Q: What does B2GP-PLYP-D3(BJ)//ωB97X-D3(BJ) give for the gas-phase channel e⁻ + GaH$_2$[N(SiMe3)2] → GaH$_2$⁺ + N(SiMe3)2 + 2 e⁻ (hmds: bis(trimethylsilyl)amido) (remark: not checked against measurements)?
A: The thermochemical threshold at 0 K is 11.23 eV.

Q: What does r²SCAN ΔSCF give for the vacancy-Zn pair (V$_{N}$–Zn$_{Al}$) in w-aluminum nitride (charge -2, atom: N with 3 Al at 1.83 to 1.86 Å and 1 Zn at 2.08 Å, 2.1 Å from the defect) (remark: such values missed their lab check)?
A: The N 1s core-level shift (CLS) referenced to the ideal bulk crystal is -1.78 eV, the initial-state term of ΔE$_B$(N 1s) (defective minus perfect crystal) is -1.46 eV and the final-state contribution to the N 1s core-level shift relative to the perfect crystal is -0.32 eV.

Q: What does hybrid DFT (HSE06) give for a Si vacancy defect near the (001) Si/HfO$_2$ interface (4.6 Å into the Si from interface 2, the lower (001) face of Si against HfO2, at a site bonded to 4 Si) (remark: one site in one model; shallow levels aren't counted; a nearby site is lower; a lower state of another sort isn't counted; the defect moves or rebonds away from this site)?
A: The energetically favored charge state with E$_F$ at the VBM of silicon is 0.00 e and the equilibrium defect charge for the Fermi level at E$_C$ of Si is -2 e.

Q: What does RPBE//rev-vdW-DF2 give for the reaction Cu(hfac)(cod)(g) + 8/3 NH3(g) → Cu(s) + cod(g) + 3/2 C2H2(g) + 2 CO(g) + 4/3 N2(g) + 6 HF(g) (cod: 1,5-cyclooctadiene, hfac: hexafluoroacetylacetonate) (remark: this method missed its lab check, putting depositions too far uphill)?
A: The reaction energy (electronic) is 2.79 eV, the reaction Gibbs energy at 200 °C with all gaseous species at partial pressures of 1 bar is -3.93 eV, the reaction Gibbs energy at 300 °C with all gaseous species at partial pressures of 1 bar is -5.19 eV and the reaction Gibbs energy at 400 °C with all gaseous species at partial pressures of 1 bar is -6.45 eV.

Q: What does HSE06 ΔSCF on r²SCAN geometries give for a Ga atom (neighbours O at 1.81, 1.84, 1.88 and 1.98 Å; nearest metal Zn at 2.82 Å; 2.61 Å from the defect) at interstitial H (charge +1; as a hydroxyl; nearest metals Ga at 2.5 Å, Ga at 2.6 Å, Ga at 2.6 Å, Ga at 3.1 Å and Ga at 3.2 Å) in amorphous 1:4:1 indium-gallium-zinc oxide (remark: not checked against measurements; a learned potential made the glass; without the cell's charged background, about 0.2 eV higher per unit of positive charge)?
A: The Ga 2p binding energy relative to the average for gallium in the defect-free film is 0.48 eV.

Task: estimate the r²SCAN+rVV10 result for a surface W atom (bonded to H and 10 W; level with the adsorbate-free surface's top heavy atom; one of 2 alike) beside the adsorbed product of the step NMe2* → MeN=CH2* + H* (earlier: NMe2 is adsorbed alone) on pristine tungsten (110) substrate (coverage 0.88 per nm²) (remark: the product may have lower forms).
Answer: d_W-H 1.91 angstrom, shortest W-W bond distance 2.68 angstrom and maximum W–W bond length 3.17 angstrom

Q: What does r²SCAN+rVV10 give for the reaction SiHCl3(g) → SiCl3* + H* (dissociative adsorption) at the two atoms of one dimer (bare Si and bare Si) on otherwise H-covered 3C-SiC(001)-2×1 (1.52 nm² cell)?
A: The zero-point vibrational contribution to the activation energy out of the adsorbed precursor state is -0.04 eV, the zero-point correction to E$_{TS}$, with the separated reactants as the zero of energy is -0.02 eV, the zero-point vibrational contribution to ΔE$_{ads}$ in the pre-reaction state is 0.02 eV and the change in zero-point energy from the separated reactants to the product is 0.05 eV.

Q: What does DFT (LDA) give for perovskite SrHfO$_3$ with 1 La and 1 K co-substituted on the Sr site in 8 formula units (lowest arrangement found, stress-free, space group Pm, pseudocubic axes a ≤ b ≤ c) (remark: not checked against measurements)?
A: The cell length a is 4.034 angstrom, the length of lattice vector b is 4.035 angstrom, the c is 4.047 angstrom, the cell volume per formula unit is 65.86 Å^3, the mean octahedron–anion–octahedron bond angle is 156.0 degrees and the maximum lattice angle deviation from 90° is 0.4 degrees.

Task: estimate the rev-vdW-DF2//r²SCAN+rVV10 result for the reaction Zr(CH3COO)3* + F* + CH3COOH(g) → Zr(CH3COO)4* + HF(g) at a top Zr atom (originally bonded to 6 F) on (100) surface of β-ZrF$_4$ (1.54 nm² cell) (remark: not checked against measurements; a state may be metastable).
Answer: ligand-uptake reaction energy 0.87 eV

Task: estimate the HISS result for a V_N–O pair near the Si$_3$N$_4$/Al$_{0.25}$Ga$_{0.75}$N heterointerface on the polar faces (3.9 Å into the Al0.25Ga0.75N from interface 1, the metal face, (0001), of Al0.25Ga0.75N against Si3N4) (remark: one site in one model; not checked against measurements).
Answer: dissociation energy for release of a free O atom, defect charge q = +1 in both initial and final states 8.07 eV, dissociation energy for release of a free O atom, defect charge q = 0 in both initial and final states 7.20 eV, dissociation energy for release of a free O atom, defect charge q = -1 in both initial and final states 6.71 eV, binding energy relative to an isolated O atom (positive if bound) with the Fermi level at the valence band maximum of Al$_{0.25}$Ga$_{0.75}$N 5.94 eV, energy cost of removing the bound O as a free atom with E$_F$ at mid-gap of Al$_{0.25}$Ga$_{0.75}$N 8.07 eV and BE w.r.t. free O atom (positive = bound, E$_F$ at Al$_{0.25}$Ga$_{0.75}$N CB edge) 6.71 eV

Task: estimate the r²SCAN ΔSCF on r²SCAN+rVV10 geometries result for a C atom (in C2H5OSb; bonded to 3 H and C) of the adsorbed product of the step O-H* + O-Sb(OEt)2* → (O)2Sb(OEt)* + EtOH (earlier: Sb(OEt)3 binds at O-H and loses OEt as EtOH) on amorphous SiO$_2$ surface with OH at an areal density of 4.1 nm⁻² (coverage 0.69 per nm²) (remark: its lab check passed, but had no case like this; one small patch, and a learned potential made the glass; the surface is metastable, as it has a lower form; the product may have lower forms; less sure, as electrons probably drifted into a level that the hole pulls down).
Answer: C 1s binding energy (referenced to the vacuum level of the adsorbate-free surface, calibrated to one measured line) 290.23 eV

Task: estimate the DD-PBE0 on HSE06 geometries result for Zn on Ga's site next to a vacancy of As in zinc-blende GaAs [F-43m] (charge +1, spin 1/2, about Cs symmetry, nucleus: Ga with 4 As at 2.45 to 2.47 Å, 4.03 Å from the atom with the most spin, mean of 2 alike) (remark: this charge is never the stable one).
Answer: atomic spin population (Voronoi partitioning) 0.016 electrons